DFT (PBEsol) gives Al3PAs2 (P3m1, No. 156) (biaxial ε∥ = +1%, (11-20) plane) a calculated Eg^dir of 1.739 eV.